Computed values

formula  symmetry  case  method  remark  result
Al atom dissolved interstitially in amorphous As₂Se₃  -  charge state +3, EF at midgap, averaged over the lowest-energy site of each cell  DD-PBE0 on r2SCAN geometries  not checked against measurements; a learned potential made the glass; the guest binds to a flaw of the glass in some cells  E_sol vs. isolated Al atom -3.51 eV
TiN (titanium nitride)  Fm3̄m  substitutional Os on the Ti site, Δμi ≤ 0 and vacancy E_f ≥ 0 as the only bounds on the rich limits, no limits from other compounds  optB86b-vdW on r2SCAN geometries  not checked against measurements  defect formation energy of dissolved Os, Ti-rich chemical potentials, bulk Os reference 4.89 eV; defect formation energy of dissolved Os, N-rich chemical potentials, bulk Os reference 2.37 eV
an extra Ti atom in silicon-rich hydrogenated amorphous silicon nitride (SiN:H) with 13% H  -  charge +4, Fermi level at mid-gap, mean over cells' lowest sites  DD-PBE0 on r2SCAN geometries  not checked against measurements; the glass is a bond-switching model; charge or spin leaves the guest in some cells; an electronic state is unsure; the guest binds to a flaw of the glass in some cells  E_sol vs. isolated Ti atom 1.59 eV
TiC (titanium carbide)  Fm3̄m  one I atom captured by the Ti monovacancy, I neighboring 6 C, incl. Ti vacancy formation, μ_I from I2(g), μ_Ti from pure Ti  DFT (r2SCAN)  not checked against measurements  solution energy without ZPE correction 10.32 eV; zero-point-corrected energy of solution ΔE_sol 10.34 eV
amorphous TiSi2O6  -  one CO molecule, at one cell's lowest site, centred 2.5 Å from the nearest atom of the undisturbed glass, closest contact C to Ti 2.41 Å  rev-vdW-DF2 on r2SCAN+rVV10 geometries  not checked against measurements; a learned potential made the glass; bonds of the glass change; counted from a lower form of the glass  incorporation energy E_inc (free-gas reference, negative means bound) -0.33 eV
Hf (hafnium)  P6₃/mmc  Ni on a lattice site  RPBE on r2SCAN geometries  not checked against measurements  heat of solution of Ni from bulk nickel 0.45 eV
Pd₂Si (palladium silicide)  P6̄2m  one B atom captured by the Si monovacancy, energetically preferred inequivalent Si site, B surrounded by 9 Pd, with vacancy formation, relative to α-rhombohedral B and elemental Si  r2SCAN+rVV10 on rescaled r2SCAN geometries  not checked against measurements  solution energy without ZPE correction 1.77 eV
single La interstitial in borosilicate glass containing four B per 15 Si atoms  -  charge state q = 0, lowest-energy site per supercell, averaged over supercells  DFT (r2SCAN)  not checked against measurements; the glass is a bond-switching model  insertion energy relative to bulk La 0.15 eV; E_sol vs. isolated La atom -3.77 eV